DFT results

r2SCAN meta-GGA predicts that orthorhombic As4 Si6 V5 (Cmm2) has a theoretical bandgap energy of 0.0 eV.

the study of adsorption in HSE06 (starting from r2SCAN's structures) predicts that the (100) surface of TbP (Fm-3m) has a hydrogen adsorption energy calculated with the HSE06 hybrid functional of 0.62 eV, an energy of adsorption of CO from the Heyd–Scuseria–Ernzerhof (HSE06) functional of -0.40 eV and a difference in adsorption energy (H minus CO) at the HSE06 level of 1.02 eV.

r2SCAN+D4 gives trigonal Po1 Te2 (P-3m1) a bulk modulus K of 23 GPa.

r2SCAN+D4 predicts that the (0001) surface of Y2Cu2O2(OH)SeS (P-3m1) has an E$_{surf}$ of 0.1 J/m2.

r2SCAN meta-GGA predicts that rhombohedral Bi3 Cu7 Sn6 (R-3m) has a bulk modulus K of 79 GPa.

r2SCAN meta-GGA predicts that monoclinic Be1 O3 Si1 (Cc) has a net magnetic moment μ of 0.0 μB/atom.

r2SCAN meta-GGA gives the (101) surface of Hf3N4 (Pnma) an E$_{surf}$ of 1.9 J/m2.

r2SCAN meta-GGA predicts that the (221) surface of tetragonal B1 Co1 Fe1 (P4/mbm) has an E$_{surf}$ of 2.8 J/m2.

r2SCAN+rVV10 (on a learned potential's structures, which DFT didn't relax again where its forces were small, with any size correction from that potential's own relaxations) predicts that monoclinic O8 Sn5 (P2$_1$/c) has an O vacancy migration barrier along the lowest-energy path of 0.95 eV.

r2SCAN meta-GGA predicts that orthorhombic Hf1 O3 Tl2 (Cmcm) has a theoretical bandgap energy of 1.2 eV.

a search for surface states (r2SCAN) predicts that GaAlN2 (Pna21) (remark: may differ on a face or cut of like energy) has a theoretical extent of unoccupied surface states into the band gap of 0.56 eV, a theoretical band gap narrowing due to occupied surface states of 0.34 eV and a theoretical total in-gap energy width of surface states of 0.90 eV.

r2SCAN meta-GGA gives orthorhombic Br3 Hf1 Na1 O1 (Cmmm) an E$_f$ of -2.1 eV/atom.